DFT results

| Formula | Space group | Case | Theory | Remark | Result |
|---|---|---|---|---|---|
| SnGe₇Si₄ | P3m1, no. 156 | P_Si (site 4 of 4), substitution level 1/12 | PBEsol | - | length of lattice vector a 4.019 Å; lattice parameter c 19.60 Å; mean distance between the dopant and its 4 nearest neighbours 2.434 Å; volume change per atom 0.288 % |
| Sn3SSe5 | R3 | sheet, 1 layer | RPBE+D3 | doubtful | E_vac − E_VBM 6.2 eV |
| NbSi₂C₃ | P3m1, no. 156 | (112̄0)-oriented surface, 6.3 Å thick layer | MACE-MPA-0 (machine-learned potential) | - | γ_surf 2.0 J m⁻² |
| Ga₃Al₂P₅ | Cm, no. 8 | V_Al⁰ (site 2 of 2), 30-atom cell, chemical potentials of the pure elements | PET-OMat-S (machine-learned potential) | - | formation enthalpy 4.8 eV |
| Sc₄Ir₇Si₆ | Im3̄m, no. 229 | Sb_Si, substitution level 1/12 | PBE | - | ΔE_sub 1.0 eV |
| Li₃AgCl₄ | Pm3̄m, no. 221 | - | PW91 | - | atomic volume 19 Å³/atom |
| In₂Al₂PAs₃ | Amm2, no. 38 | - | MACE-MPA-0 (machine-learned potential) | - | atomic volume 26 Å³/atom |
| In3AlP4 | Pmm2 | - | PBE | - | length of lattice vector a 4.126 Å; cell parameter along the b axis 8.260 Å; lattice parameter c 5.839 Å; D_calc 4.133 g/cm^3; average nearest-neighbor distance 2.480 Å; average nearest-neighbor distance around In (CN = 4) 2.570 Å |
| beta-tin silicon | I4₁/amd, no. 141 | (110)-oriented surface, 11.8 Å thick layer | WC | - | density of states within about 0.2 eV of the Fermi energy 0.430 states/eV per atom |
| potassium bismuth sulfide | - | slab cut parallel to the (112̄0) plane, roughly 10 Å in thickness, outermost K sites occupied by Rb | WC | - | computed E_gap 1.2 eV |
| Ca2AgSi | - | (010) film, about 8 Å thick (on the ordered crystal's own axes), with Au for the outermost Ag | LDA | - | density of states within about 0.2 eV of the Fermi energy 0.491 states/eV per atom |
| alpha-LiH₂N | - | C_N, dopant: C, 25% | PBE+D3(BJ) | - | cell spin magnetic moment 1 μ_B; largest single-site spin moment (m_max) 0.669 μ_B |
| diamond-cubic Ge | Fd-3m | (001) surface, 14.4 Å film, hydrogen-capped | PBEsol | - | electron affinity (EA) 4.1 eV |
| Ga₃AlAs₃Sb | Cm, no. 8 | (010)-oriented surface, 8.2 Å thick layer | MACE-MPA-0 (machine-learned potential) | - | γ_surf 0.5 J m⁻² |
| zinc oxide | F4̄3m, no. 216 | (110)-oriented surface, 6.5 Å thick layer | PBE | - | average nearest-neighbor distance 1.926 Å; film thickness (nucleus to nucleus) 4.930 Å; shortest nearest-neighbor distance 1.878 Å |
| Ta2NbN3 | R32 | - | PBE | - | formation enthalpy -1.1 eV atom⁻¹ |
| WTi₃O₈ | Cmmm, no. 65 | - | HSE06 | - | largest single-site spin moment (m_max) 0.484 μ_B |
| Ba₂MoWO₈ | I4̄, no. 82 | - | SCAN | - | atomic volume 17 Å³/atom |
| TiGe2 | - | (001) film, about 11 Å thick, with Si for the outermost Ti | PBE | - | electron work function 4.6 eV |
| Ge₂BiSb₃Te₈ | Cm, no. 8 | 2D sheet, 2 layers thick | rev-vdW-DF2 | doubtful | electron work function 4.4 eV |
| Pt2GeSi | P21/c | (001) surface, 3.7 Å film | PBEsol | - | average nearest-neighbor distance 2.445 Å; film thickness (nucleus to nucleus) 2.984 Å; shortest nearest-neighbor distance 2.413 Å |
| Pb₂CdS₂Se | P3m1, no. 156 | V_S⁰ (next to 6 Pb), periodic cell with 24 atoms | r2SCAN | - | computed widest band gap in the vicinity of the Fermi level 0.565 eV; computed electronic gap between occupied and empty levels 0.565 eV |
| NaAgCo₂O₄ | C2/m, no. 12 | (010)-oriented surface, 7.2 Å thick layer | r2SCAN | doubtful: it includes the strain energy of another functional's geometry | γ_surf 1.7 J m⁻² |
| tantalum trialuminide | - | slab cut parallel to the (100) plane, approximately 8 Å thick | PBEsol+SOC | - | electron work function 4.4 eV |